When O8TaTi2V [Pmmm] is calculated with r2SCAN, the magnetization M is 0.16 μB per atom.
We ran LDA on MnBiTe3 [C2/m] (+1.5% shear strain between [001] and [010]) and found that its magnetization M is 0.00 μB per atom.
We ran HSEsol on grattarolaite (Fe3O7P) (remark: not the ground state) and found that its magnetization M is 1.36 μB per atom.
We ran PBE+U on Ag2NbNi3O8 [R-3m] and found that its magnetization M is 0.21 μB per atom.
We ran PBEsol on Fe3CoPt4 [C2/m] (+1% uniaxial strain along [001]) and found that its magnetization M is 1.54 μB per atom.
When Ag4Fe2O5 [Fddd] is calculated with r2SCAN, the magnetization M is 0.00 μB per atom.
When BiO8Tl2V3 [C2/m] is calculated with r2SCAN, the magnetization M is 0.00 μB per atom.
When Al3CrO6 [R3] is calculated with r2SCAN, the magnetization M is 0.00 μB per atom.